DFT results

- LaSc2NO2 in P-3m1, neutral N-site vacancy (V_N), 24-atom cell, chemical potentials of the pure elements: HSE (remark: doubtful: it includes the strain energy of another functional's geometry) E_form 4.77 eV